Calculated properties

With DFT-PBE, we obtain for Cu3SSe3Zn [#6] a mean distance from the Cu site to its 4 nearest neighbours of 2.370 Å.